Computed values

Formula & Space group & System & Theory & Remark & Thermodynamically stable defect charge state at the core, midgap Fermi level [e] & Most stable charge state in the bulk with the Fermi level at mid-gap [e] & Fermi level above the bulk VBM at which the defect at the core changes between charge states +2 and 0 [eV] & Fermi level above the bulk VBM at which the defect at the core changes between charge states 0 and -2 [eV] \\
\hline
GaAs & F-43m & N on As's site at the perfect screw dislocation, Burgers vector 1/2⟨110⟩, line along ⟨110⟩, core structure: glide set, reconstructed with a double period, one defect per 16.0 Å of line & HSE06 on r2SCAN geometries & not checked against measurements & 0.00 & 0.00 & 0.28 & 0.78 \\